orthorhombic LaLuAl2O6 (#31) by DFT (r2SCAN) => high-frequency dielectric constant ε_∞ (r2SCAN) 4.09
(0001)-oriented hexagonal CaTh2Cu3Si3 surface (#187), differently terminated by DFT (r2SCAN) => work function φ 2.02 eV
10^20.38 cm⁻³ Nb-doped WS2 from growth at 900 °C and anion share 0.75 by our DFT code (r²SCAN) (remark: in holes, at the solubility limit) => log₁₀(doping limit/cm⁻³) 20.71
Si: the Si(001) surface with 4 Cl added and 2 Si removed, structure 87a647 by our DFT code (PBEsol) => energy relative to the initial configuration -0.39 eV
tetragonal W2B (#140) by DFT (r2SCAN) => E_form -0.27 eV atom⁻¹ [expt.: formation enthalpy = -65.3 kJ/mol (tetragonal C16 CuAl2-type, 298 K)]
orthorhombic ScSBr (#59) by rev-vdW-DF2 => calculated minimum direct energy gap 1.95 eV
(110)-oriented tetragonal Zr2Ni surface (#139), non-spin-polarized by DFT (r2SCAN) => work function φ 3.58 eV
MoC/HfO2 (2.1 nm)/SiO2 (0.7 nm) gate stack with 3 vacancies in the oxygen plane, 4 vacancies in the contact plane and 3 N plus 1 O in the second plane by VASP (PBE) => threshold voltage V_th 0.0878 V, log₁₀ J_g -4.27 A/cm², channel sheet carrier density 9.10 10¹²/cm², Φ_m,eff 4.30 eV
BaPd2Si (Pmmn), (001) surface by DFT (r2SCAN) => work function φ 1.56 eV
rhombohedral KTh2PaAs4 (#166) by DFT (r2SCAN) (remark: the magnetic order is undecided) => max. atomic moment 1.08 μB, J_s 0.00 T, unsigned degree of spin polarisation at E_F 0.0 %, lowest energy among non-FM spin configurations, referenced to FM -0.4 meV per magnetic atom
orthorhombic LiTiO(PO4) (#39) by DFT (r2SCAN) => total magnetic moment per atom 0.00 Bohr magnetons per atom
tetragonal Y2RuGa (#123) by r²SCAN+rVV10 => volume 21.0 Å3/atom